According to r2SCAN+rVV10, C2H6BaN4O5 (space group P21/c) has a ratio of bulk modulus to shear modulus of 2.74, a speed of sound (longitudinal) of 4.26 km s⁻¹, a transverse elastic wave velocity v_t of 2.11 km s⁻¹, a v_m of 2.37 km s⁻¹, a Debye temperature T_D of 324 K and a minimum lattice thermal conductivity of 1.0 W/(m·K).

According to r2SCAN, WMoC (space group P21/c) has an optical reflectivity R at 450 nm of 55 %, an optical reflectivity R at 550 nm of 53 %, an optical reflectivity R at 633 nm of 55 % and an optical reflectivity R at 650 nm of 56 %.